Relaxed structures from a DFT study of these cases:
- an O vacancy with added NH near the interface of monoclinic HfO2(001) on amorphous SiO2
- an O vacancy near the interface of monoclinic HfO2(001) on amorphous SiO2

They can include metastable forms and reference structures, such as a clean host or a free molecule. Learned potentials proposed many of the starting structures, and made any amorphous part.

A periodic cell (HHf50NO177Si39, charge +4), relaxed in r2SCAN:
268
Lattice="11.4649 0 0 0.1224 11.5557 0 0 0 26.6217" pbc="T T T"
O 10.516 1.815 0.123
O 0.546 4.08 0.057
O 1.123 6.754 0.144
O 2.877 8.627 0.11
O 7.958 8.811 0.121
O 3.476 11.319 0.09
O 6.183 4.125 0.288
O 2.809 2.28 0.536
O 9.658 5.282 0.529
O 0.583 9.32 0.471
O 7.46 0.257 0.644
Hf 5.656 11.387 0.73
O 5.413 6.973 0.794
Hf 10.001 8.994 1.002
Hf 3.5 6.782 1.069
Hf 0.805 2.219 1.225
Hf 7.794 4.469 1.244
Hf 9.171 0.765 1.423
Hf 4.734 3.171 1.403
Hf 0.13 5.554 1.584
Hf 2.419 10.1 1.557
Hf 6.833 7.95 1.675
O 1.211 0.301 1.793
O 8.323 2.656 1.806
O 3.643 4.87 1.774
O 5.887 9.699 1.901
O 10.667 7.343 2.016
O 5.501 1.423 2.374
O 10.159 10.662 2.429
O 7.766 6.142 2.458
O 0.932 3.764 2.551
O 3.314 8.358 2.586
O 8.624 8.645 2.732
O 10.832 1.726 2.751
O 6.324 3.997 2.822
O 1.742 6.278 2.762
O 3.9 10.956 2.76
O 3.571 2.83 3.249
O 10.34 5.09 3.22
O 8.166 0.535 3.293
O 1.26 9.716 3.273
O 5.913 7.561 3.501
Hf 7.167 2.269 3.7
Hf 2.643 4.596 3.699
Hf 9.518 6.953 3.721
Hf 0.358 11.541 3.678
Hf 4.872 9.336 3.759
Hf 3.996 1.03 4.046
Hf 1.791 7.92 4.142
Hf 8.699 10.285 4.121
Hf 10.887 3.33 4.164
Hf 6.345 5.662 4.173
O 1.966 0.748 4.433
O 8.884 2.993 4.536
O 4.345 5.377 4.476
O 6.689 10.016 4.475
O 11.254 7.529 4.588
O 5.891 1.297 5.051
O 1.335 3.609 5.108
O 8.246 5.911 5.116
O 10.588 10.525 5.103
O 3.67 8.233 5.17
O 11.175 1.45 5.356
O 6.633 3.765 5.393
O 2.079 6.057 5.398
O 8.981 8.375 5.382
O 4.398 10.708 5.355
O 3.622 2.022 5.922
O 10.521 4.393 5.948
O 1.391 8.966 5.937
O 8.317 11.317 5.943
O 5.98 6.579 6.056
Hf 1.621 1.714 6.298
Hf 6.316 10.956 6.303
Hf 8.514 4.037 6.354
Hf 3.955 6.346 6.362
Hf 10.879 8.611 6.359
Hf 5.35 2.735 6.719
Hf 9.947 0.398 6.754
Hf 0.797 5.044 6.775
Hf 7.722 7.34 6.777
Hf 3.14 9.643 6.755
O 4.393 4.52 7.136
O 6.748 9.117 7.107
O 2.163 11.424 7.088
O 9.087 2.263 7.242
O 11.359 6.845 7.26
O 6.273 1.044 7.683
O 1.665 3.343 7.718
O 8.603 5.651 7.761
O 4.033 7.944 7.783
O 10.929 10.244 7.754
O 4.819 10.513 7.936
O 0.133 1.265 7.968
O 7.054 3.606 8.002
O 2.467 5.91 8.035
O 9.376 8.186 8.039
O 8.861 0.056 8.546
O 4.303 2.413 8.54
O 2.021 9.266 8.539
O 11.135 4.675 8.62
O 6.7 7.033 8.689
Hf 7.948 1.842 8.935
Hf 5.722 8.809 8.946
Hf 1.128 11.085 8.917
Hf 3.357 4.193 8.956
Hf 10.232 6.494 9.033
Hf 4.752 0.586 9.278
Hf 0.193 2.875 9.367
Hf 7.12 5.199 9.412
Hf 2.579 7.52 9.431
Hf 9.428 9.801 9.409
O 2.765 0.2 9.683
O 7.44 9.552 9.737
O 5.127 4.877 9.862
O 0.541 7.105 9.969
O 9.684 2.148 10.184
O 6.616 0.844 10.274
O 2.034 3.173 10.283
O 8.99 5.382 10.369
O 4.462 7.733 10.399
O 0.537 1.016 10.483
O 7.4 3.299 10.533
O 11.304 10.129 10.486
O 5.185 10.232 10.521
O 2.859 5.591 10.612
O 9.711 7.949 10.725
O 4.346 1.622 11.061
O 2.155 8.838 11.11
O 8.999 10.965 11.132
O 11.257 3.872 11.252
Hf 2.372 1.194 11.494
O 6.75 6.113 11.529
Hf 9.215 3.727 11.636
Hf 4.746 5.902 11.631
Hf 0.166 8.251 11.585
Hf 7.08 10.517 11.616
Hf 10.436 0.459 11.711
Hf 6.139 2.248 11.788
Hf 3.921 9.468 11.912
Hf 1.581 4.584 11.987
Hf 8.396 7.077 12.396
O 7.492 8.788 12.36
O 3.033 11.12 12.383
O 4.983 3.867 12.471
O 1.497 6.902 12.47
O 2.524 2.884 12.83
O 7.262 0.78 12.862
O 0.674 0.649 12.957
O 9.655 1.912 12.972
O 4.019 7.721 13.02
O 7.549 3.21 13.089
O 9.405 5.088 13.08
O 5.491 10.56 13.077
O 3.279 5.391 13.238
O 10.533 7.254 13.173
O 10.105 10.683 13.375
Si 3.977 3.119 13.547
O 4.757 1.613 13.597
O 0.515 4.933 13.61
Si 2.718 6.879 13.552
Si 8.188 1.86 13.711
Si 10.636 5.746 13.942
O 1.348 9.709 14.021
Si 5.003 0.074 14.243
Si 0.872 11.274 14.248
O 8.049 6.97 14.356
N 10.601 11.02 14.699
H 10.033 0.34 15.003
O 3.862 3.555 15.047
O 2.177 7.375 14.991
O 3.866 11 15.006
O 8.173 1.705 15.321
O 6.09 0.283 15.397
Si 1.455 8.755 15.4
O 10.471 5.537 15.528
O 1.44 0.351 15.553
O 8.773 9.148 15.638
Si 8.101 7.646 15.809
O 11.366 8.624 15.803
Si 10.206 9.73 15.975
Si 2.831 11.098 16.228
Si 6.829 1.415 16.277
O 5.96 2.776 16.427
O 6.635 7.799 16.417
Si 4.56 3.615 16.498
O 2.286 9.587 16.507
O 4.738 5.183 16.799
O 8.953 6.899 16.983
Si 10.238 5.924 17.093
O 10.325 10.535 17.34
O 3.307 0.298 17.486
O 3.481 2.95 17.483
O 0.075 6.721 17.634
O 7.152 0.794 17.72
O 4.452 7.749 17.653
Si 5.969 8.337 17.784
O 6.245 9.923 17.813
Si 4.118 6.176 17.933
O 2.535 5.976 18.037
O 10.028 4.705 18.171
Si 3.04 1.669 18.343
O 1.472 1.698 18.681
Si 7.008 11.052 18.695
Si 1.179 6.415 18.78
Si 10.093 10.62 18.969
O 6.55 7.746 19.188
O 8.488 10.609 19.215
O 4.864 5.724 19.292
O 10.708 0.403 19.449
O 4.003 1.649 19.613
O 1.434 7.74 19.649
Si 10.691 4.412 19.663
O 0.624 5.227 19.718
O 10.816 9.371 19.703
Si 0.361 1.499 19.851
O 5.992 11.339 19.915
O 11.001 2.868 19.97
Si 6.061 6.479 20.069
O 7.314 5.504 20.306
Si 0.752 8.96 20.43
O 1.815 10.191 20.422
Si 4.83 0.764 20.675
O 9.746 4.904 20.88
O 1.169 1.05 21.204
O 5.808 1.742 21.494
Si 8.285 5.045 21.514
O 5.429 6.858 21.525
O 3.673 0.018 21.564
Si 2.188 11.286 21.573
O 5.166 4.217 22.009
O 0.485 8.559 21.988
O 7.713 3.626 22.108
Si 6.221 3.027 22.347
Si 5.012 5.723 22.594
O 8.276 6.197 22.687
O 1.692 10.648 23.009
O 3.536 5.874 23.19
Si 0.743 9.357 23.367
O 6.069 2.512 23.894
O 5.987 5.821 23.888
Si 7.385 6.587 23.989
O 10.784 9.776 24.004
O 10.14 0.676 24.349
O 7.102 8.152 24.276
O 11.207 2.973 24.428
O 1.707 4.62 24.356
O 1.376 8.421 24.541
O 8.28 10.398 24.513
O 3.567 1.45 24.608
Si 3.194 5.149 24.591
O 10.722 5.502 24.754
Si 9.809 10.748 24.806
Si 4.845 2.45 24.91
O 4.15 3.907 25.018
Si 0.321 4.338 25.061
Si 11.1 1.596 25.211
O 8.14 6.015 25.321
Si 7.284 9.39 25.302
O 1.147 1.078 25.684
O 3.308 6.177 25.808
Si 9.683 6.19 25.77
O 5.972 10.197 25.765
Si 2.779 1.093 25.978
O 10.134 7.707 26.02
Si 1.396 8.241 26.134
O 5.26 1.833 26.386
O 9.938 10.756 26.45

A periodic cell (HHf50NO177Si39, charge +4), relaxed in r2SCAN:
268
Lattice="11.4649 0 0 0.1224 11.5557 0 0 0 26.6217" pbc="T T T"
O 10.507 1.828 0.116
O 0.543 4.074 0.054
O 2.906 8.626 0.102
O 7.963 8.822 0.109
O 3.464 11.315 0.088
O 1.179 6.738 0.188
O 6.192 4.134 0.301
O 2.816 2.287 0.517
O 9.671 5.301 0.523
O 0.616 9.315 0.496
O 7.477 0.252 0.635
Hf 5.7 11.39 0.664
O 5.458 6.992 0.781
Hf 3.545 6.775 1
Hf 10.025 9.006 0.968
Hf 0.81 2.23 1.206
Hf 7.802 4.481 1.233
Hf 9.161 0.773 1.401
Hf 4.752 3.171 1.36
Hf 2.435 10.099 1.536
Hf 0.153 5.572 1.564
Hf 6.853 7.977 1.658
O 1.223 0.31 1.792
O 8.344 2.678 1.832
O 3.658 4.878 1.775
O 5.893 9.719 1.9
O 10.679 7.354 2.019
O 5.514 1.451 2.376
O 10.172 10.684 2.433
O 0.946 3.776 2.543
O 7.786 6.162 2.461
O 3.329 8.363 2.585
O 10.852 1.744 2.746
O 8.645 8.667 2.729
O 6.34 4.021 2.829
O 1.736 6.28 2.793
O 3.895 10.965 2.777
O 3.562 2.829 3.229
O 10.348 5.1 3.224
O 8.173 0.543 3.297
O 1.271 9.723 3.271
O 5.928 7.573 3.502
Hf 0.37 11.546 3.644
Hf 7.18 2.283 3.67
Hf 2.665 4.604 3.668
Hf 9.534 6.963 3.693
Hf 4.884 9.345 3.732
Hf 4.018 1.044 4.014
Hf 10.898 3.344 4.134
Hf 6.362 5.682 4.149
Hf 1.811 7.932 4.112
Hf 8.72 10.298 4.097
O 1.983 0.751 4.441
O 4.364 5.378 4.49
O 6.711 10.023 4.478
O 8.899 2.997 4.552
O 11.271 7.541 4.589
O 5.905 1.3 5.057
O 1.343 3.617 5.105
O 8.258 5.914 5.12
O 10.599 10.529 5.105
O 3.689 8.23 5.174
O 11.182 1.452 5.338
O 6.643 3.769 5.399
O 2.098 6.069 5.407
O 8.994 8.38 5.381
O 4.415 10.708 5.355
O 3.64 2.057 5.91
O 10.54 4.407 5.949
O 1.413 8.997 5.924
O 8.336 11.333 5.956
O 6.002 6.598 6.06
Hf 1.639 1.732 6.249
Hf 8.532 4.052 6.327
Hf 3.98 6.36 6.339
Hf 10.903 8.631 6.324
Hf 6.338 10.966 6.271
Hf 9.968 0.413 6.729
Hf 5.368 2.739 6.697
Hf 0.813 5.074 6.739
Hf 3.166 9.644 6.728
Hf 7.746 7.349 6.752
O 6.778 9.129 7.117
O 2.227 11.455 7.114
O 4.43 4.532 7.154
O 9.116 2.281 7.263
O 11.374 6.866 7.254
O 6.307 1.06 7.694
O 1.689 3.38 7.721
O 8.626 5.673 7.765
O 4.069 7.961 7.797
O 10.959 10.265 7.754
O 0.163 1.295 7.912
O 4.852 10.529 7.932
O 7.075 3.624 8.001
O 2.498 5.937 8.031
O 9.396 8.215 8.044
O 2.037 9.262 8.515
O 8.908 0.073 8.584
O 4.307 2.397 8.551
O 11.149 4.706 8.613
O 6.715 7.038 8.702
Hf 7.947 1.849 8.903
Hf 3.392 4.213 8.926
Hf 5.759 8.817 8.921
Hf 1.156 11.078 8.856
Hf 10.252 6.523 9.01
Hf 4.791 0.574 9.266
Hf 0.227 2.909 9.284
Hf 7.155 5.206 9.393
Hf 2.606 7.535 9.41
Hf 9.458 9.803 9.411
O 2.813 0.104 9.77
O 7.474 9.564 9.756
O 5.166 4.858 9.881
O 0.578 7.144 9.938
O 9.705 2.129 10.213
O 6.634 0.839 10.283
O 2.073 3.141 10.275
O 0.568 1.056 10.351
O 9.012 5.385 10.365
O 4.471 7.75 10.444
O 7.431 3.293 10.529
O 5.208 10.219 10.511
O 11.31 10.177 10.5
O 2.887 5.568 10.589
O 9.75 7.956 10.728
O 4.365 1.583 11.087
O 2.183 8.942 11.101
O 11.289 3.859 11.225
O 9.039 10.955 11.216
Hf 2.373 1.31 11.353
Hf 10.432 0.583 11.548
Hf 9.244 3.761 11.629
Hf 4.768 5.874 11.621
O 6.767 6.135 11.56
Hf 0.211 8.25 11.569
Hf 7.101 10.515 11.609
Hf 6.176 2.253 11.787
Hf 3.936 9.431 11.869
Hf 1.588 4.605 12.002
O 1.525 6.873 12.396
Hf 8.415 7.092 12.425
O 7.57 8.832 12.42
O 4.987 3.824 12.492
O 2.967 11.184 12.628
O 0.618 0.574 12.778
O 2.532 2.868 12.828
O 7.274 0.793 12.887
O 9.673 1.886 12.986
O 3.995 7.787 13.049
O 5.485 10.573 13.021
O 7.579 3.227 13.077
O 9.427 5.101 13.081
O 3.312 5.422 13.224
O 10.57 7.257 13.175
Si 2.7 6.892 13.518
Si 3.984 3.063 13.565
O 0.52 4.896 13.612
Si 1.685 11.18 13.649
O 4.739 1.56 13.656
Si 8.206 1.884 13.726
O 10.107 10.701 13.65
O 1.283 9.587 13.822
Si 10.669 5.745 13.945
Si 5.064 0.02 14.259
O 8.054 6.967 14.376
N 10.236 11.008 14.847
O 2.078 7.355 14.942
H 10.33 0.449 15.033
O 3.848 3.559 15.043
O 1.647 0.267 15.133
O 4.029 10.785 15.066
O 8.164 1.766 15.339
Si 1.346 8.746 15.292
O 6.166 0.254 15.388
O 10.497 5.56 15.531
O 11.263 8.659 15.708
O 8.673 9.089 15.833
Si 8.033 7.557 15.862
Si 10.1 9.68 16.134
Si 2.843 11.04 16.126
Si 6.83 1.415 16.296
O 6.552 7.702 16.43
O 2.151 9.597 16.396
O 5.9 2.734 16.456
Si 4.509 3.598 16.515
O 4.69 5.163 16.826
O 8.871 6.771 17.012
Si 10.22 5.885 17.102
O 3.184 0.297 17.39
O 3.399 2.932 17.467
O 10.352 10.491 17.46
O 7.158 0.767 17.726
O 11.465 6.765 17.658
O 4.387 7.755 17.66
Si 5.917 8.312 17.786
O 6.244 9.893 17.781
Si 4.061 6.176 17.942
O 2.473 5.988 18.007
O 10.067 4.641 18.15
Si 2.964 1.636 18.312
O 1.406 1.647 18.689
Si 6.986 11.018 18.695
Si 1.136 6.443 18.779
Si 10.065 10.606 19.09
O 6.501 7.737 19.188
O 4.798 5.736 19.306
O 8.454 10.578 19.251
O 3.962 1.564 19.545
O 10.652 0.407 19.55
O 1.419 7.769 19.634
Si 10.69 4.405 19.673
O 0.602 5.253 19.723
O 10.783 9.364 19.824
Si 0.339 1.488 19.91
O 5.952 11.29 19.897
O 11.016 2.875 20.022
Si 6.021 6.467 20.075
O 7.274 5.486 20.281
O 1.801 10.2 20.449
Si 0.757 8.954 20.485
Si 4.808 0.744 20.648
O 9.711 4.915 20.844
O 1.174 1.051 21.243
O 5.796 1.761 21.395
Si 8.253 5.037 21.493
O 5.418 6.857 21.532
O 3.672 0.023 21.576
Si 2.19 11.281 21.611
O 5.173 4.215 21.99
O 0.539 8.519 22.03
O 7.706 3.605 22.077
Si 6.21 3.009 22.31
Si 5.009 5.712 22.598
O 8.254 6.19 22.657
O 1.709 10.632 23.039
O 3.526 5.843 23.166
Si 0.76 9.338 23.407
O 6.046 2.437 23.832
O 5.99 5.812 23.885
Si 7.387 6.584 23.98
O 10.793 9.778 23.996
O 10.142 0.678 24.337
O 7.116 8.149 24.256
O 11.203 2.979 24.42
O 1.731 4.597 24.374
O 8.29 10.401 24.51
O 3.542 1.419 24.581
Si 3.223 5.128 24.586
O 1.379 8.398 24.574
O 10.749 5.515 24.751
Si 9.818 10.75 24.811
Si 4.835 2.404 24.873
O 4.178 3.871 24.977
Si 0.333 4.338 25.056
Si 11.093 1.604 25.206
O 8.165 6.014 25.297
Si 7.289 9.388 25.285
O 1.137 1.088 25.691
O 5.961 10.176 25.732
O 3.41 6.161 25.774
Si 9.704 6.208 25.759
Si 2.776 1.088 25.968
O 10.16 7.717 26.017
Si 1.411 8.22 26.168
O 5.256 1.804 26.352
O 9.975 10.762 26.445

A periodic cell (HHf50NO177Si39, charge +3, net moment 1 μB), relaxed in r2SCAN:
268
Lattice="11.4649 0 0 0.1224 11.5557 0 0 0 26.6217" pbc="T T T"
O 0.554 4.088 0.026
O 10.515 1.842 0.053
O 2.944 8.652 0.124
O 7.96 8.867 0.129
O 3.52 11.344 0.123
O 6.012 4.162 0.152
O 1.244 6.732 0.234
O 2.8 2.289 0.51
O 0.62 9.3 0.513
O 7.444 0.292 0.609
O 9.637 5.259 0.569
Hf 5.693 11.36 0.695
O 5.572 6.811 0.816
Hf 3.608 6.768 0.937
Hf 10.025 9.005 0.963
Hf 0.772 2.232 1.198
Hf 7.731 4.53 1.17
Hf 9.145 0.785 1.356
Hf 4.601 3.157 1.432
Hf 0.155 5.583 1.573
Hf 2.423 10.095 1.57
O 8.278 2.742 1.712
O 3.564 4.892 1.748
Hf 6.869 7.972 1.678
O 1.209 0.317 1.772
O 5.842 9.686 1.852
O 10.652 7.352 2.006
O 5.437 1.435 2.341
O 10.128 10.691 2.393
O 0.918 3.76 2.528
O 7.791 6.126 2.454
O 3.31 8.326 2.581
O 10.796 1.747 2.697
O 6.262 4.04 2.725
O 8.625 8.656 2.724
O 3.876 10.939 2.795
O 1.654 6.264 2.852
O 3.524 2.841 3.246
O 10.362 5.122 3.244
O 8.145 0.581 3.251
O 1.256 9.732 3.273
O 5.937 7.582 3.499
Hf 0.205 -0.001 3.636
Hf 7.125 2.302 3.634
Hf 2.597 4.629 3.714
Hf 9.519 6.96 3.712
Hf 4.846 9.323 3.755
Hf 3.969 1.025 4.039
Hf 10.856 3.346 4.126
Hf 6.324 5.674 4.149
Hf 1.777 7.927 4.129
Hf 8.675 10.315 4.08
O 1.934 0.772 4.403
O 4.323 5.406 4.445
O 6.662 10.046 4.431
O 8.839 3.044 4.457
O 11.238 7.552 4.581
O 5.873 1.316 5.012
O 10.555 10.54 5.049
O 1.302 3.625 5.089
O 8.223 5.922 5.101
O 3.661 8.236 5.169
O 11.136 1.456 5.306
O 6.585 3.775 5.327
O 2.07 6.067 5.412
O 8.958 8.387 5.382
O 4.38 10.709 5.357
O 3.595 2.007 5.916
O 10.492 4.368 5.945
O 1.373 8.961 5.929
O 8.285 11.298 5.923
O 5.967 6.571 6.05
Hf 1.583 1.72 6.264
Hf 8.477 4.048 6.302
Hf 10.857 8.624 6.342
Hf 6.291 10.953 6.283
Hf 3.94 6.351 6.359
Hf 9.907 0.412 6.704
Hf 5.324 2.734 6.688
Hf 3.114 9.638 6.747
Hf 0.768 5.059 6.756
Hf 7.705 7.35 6.767
O 2.126 11.42 7.034
O 8.975 2.229 7.124
O 4.337 4.5 7.088
O 6.719 9.126 7.095
O 11.329 6.863 7.251
O 6.216 1.032 7.652
O 1.641 3.353 7.682
O 8.585 5.652 7.738
O 10.883 10.27 7.671
O 4.018 7.937 7.78
O 0.096 1.285 7.901
O 7.016 3.622 7.939
O 4.784 10.503 7.948
O 2.442 5.91 8.023
O 9.357 8.197 8.072
O 2.004 9.271 8.527
O 8.856 0.081 8.573
O 4.303 2.421 8.551
O 11.139 4.712 8.594
O 6.701 7.059 8.68
Hf 1.071 11.081 8.848
Hf 7.893 1.866 8.884
Hf 3.319 4.193 8.922
Hf 5.69 8.814 8.947
Hf 10.238 6.51 9.049
Hf 4.709 0.572 9.271
Hf 0.105 2.888 9.3
Hf 7.128 5.202 9.359
Hf 2.537 7.518 9.425
Hf 9.39 9.822 9.4
O 2.691 0.259 9.631
O 5.113 4.931 9.742
O 7.395 9.588 9.748
O 9.604 2.413 9.894
O 0.538 7.054 9.991
O 1.981 3.134 10.242
O 6.6 0.824 10.263
O 8.988 5.364 10.34
O 11.283 10.088 10.285
O 0.394 1.004 10.438
O 4.452 7.738 10.392
O 7.305 3.311 10.503
O 2.85 5.553 10.61
O 5.106 10.207 10.571
O 9.706 7.942 10.805
O 4.307 1.538 11.081
O 2.165 8.738 11.12
O 11.22 3.836 11.221
O 9.023 10.832 11.3
Hf 2.288 1.32 11.39
Hf 4.788 5.869 11.54
O 6.774 6.11 11.472
Hf 9.173 3.681 11.556
Hf 7.021 10.475 11.633
Hf 0.19 8.189 11.695
Hf 10.653 0.112 11.81
Hf 6.113 2.192 11.791
Hf 1.491 4.582 11.973
Hf 3.9 9.299 11.964
O 2.765 11.001 12.272
O 5.071 3.911 12.379
Hf 8.403 7.077 12.385
O 7.345 8.74 12.382
O 1.553 6.778 12.598
O 2.549 2.933 12.744
O 0.139 10.037 12.83
O 7.153 0.644 12.903
O 0.856 0.783 12.934
O 9.646 1.571 12.892
O 7.651 3.045 13.019
O 9.319 5.046 13.035
O 4.13 7.476 12.956
O 5.248 10.601 13.144
O 10.561 7.131 13.178
O 3.322 5.177 13.267
Si 1.522 10.814 13.39
O 4.806 1.782 13.54
Si 3.946 3.373 13.486
O 0.423 4.754 13.613
Si 2.827 6.693 13.594
Si 8.214 1.663 13.664
Si 10.575 5.614 13.931
O 2.275 9.342 13.916
Si 4.864 0.258 14.202
O 8.167 7.068 14.368
O 3.371 0.033 14.843
O 3.856 3.522 15.058
O 2.523 7.112 15.129
O 1.164 11.238 15.158
O 8.085 1.573 15.278
Si 1.94 8.6 15.364
O 5.84 0.304 15.479
O 10.367 5.387 15.519
O 9.239 9.181 15.546
N 11.201 11.205 15.454
O 0.361 8.636 15.649
Si 8.344 7.799 15.781
H 10.885 0.531 15.913
Si 10.658 9.658 16.132
Si 2.636 11.112 16.109
Si 6.76 1.392 16.266
O 5.972 2.802 16.44
O 6.898 8.123 16.391
Si 4.57 3.627 16.489
O 2.691 9.542 16.462
O 4.754 5.196 16.775
O 9.079 6.967 16.982
Si 10.252 5.858 17.07
O 2.662 0.471 17.355
O 3.487 3.011 17.506
O 0.182 6.557 17.506
O 4.629 7.747 17.544
O 7.125 0.82 17.724
Si 6.096 8.427 17.749
O 10.568 9.859 17.708
Si 4.223 6.217 17.922
O 6.171 10.026 17.9
O 9.983 4.709 18.218
O 2.645 6.092 18.156
Si 2.902 1.768 18.32
Si 7.032 11.107 18.745
Si 1.184 6.371 18.764
O 1.432 2.054 18.862
O 6.674 7.818 19.146
Si 10.144 10.52 19.128
O 8.531 10.66 19.195
O 10.794 0.385 19.256
O 5.016 5.78 19.256
O 4 1.384 19.396
O 1.194 7.732 19.616
Si 10.667 4.401 19.701
O 0.652 5.135 19.665
Si 0.291 1.531 19.892
O 6.107 11.369 20.045
O 10.824 2.832 20.069
Si 6.17 6.577 20.055
O 10.72 9.501 20.238
O 7.423 5.625 20.341
O 1.849 10.093 20.486
Si 4.809 0.756 20.639
Si 0.73 8.908 20.592
O 9.806 4.975 20.946
O 1.084 0.964 21.207
O 5.655 1.899 21.377
O 5.491 6.983 21.484
O 3.643 0.061 21.558
Si 8.329 5.085 21.562
Si 2.171 11.246 21.595
O 5.191 4.359 21.916
O 7.701 3.645 22.043
O 0.657 8.408 22.128
Si 6.174 3.121 22.265
Si 5.013 5.846 22.534
O 8.306 6.165 22.795
O 1.714 10.628 23.049
O 3.515 5.992 23.065
Si 0.799 9.315 23.452
O 6.019 2.577 23.801
O 5.947 5.884 23.865
O 10.817 9.756 24.01
Si 7.367 6.585 24.055
O 10.188 0.676 24.297
O 1.631 4.912 24.335
O 7.15 8.157 24.305
O 11.378 2.955 24.37
Si 3.177 5.291 24.49
O 8.311 10.42 24.501
O 3.615 1.403 24.63
O 1.419 8.398 24.629
Si 4.796 2.537 24.829
O 4.004 3.921 24.777
O 10.587 5.403 24.76
Si 9.845 10.755 24.797
Si 0.326 4.373 25.037
Si 11.149 1.595 25.163
Si 7.305 9.428 25.299
O 8.057 5.978 25.427
O 1.166 1.026 25.672
O 3.524 6.25 25.7
O 5.963 10.204 25.714
Si 9.64 6.164 25.806
Si 2.786 1.075 25.977
O 10.123 7.664 26.027
Si 1.447 8.212 26.216
O 5.302 2.043 26.338
O 9.989 10.778 26.429
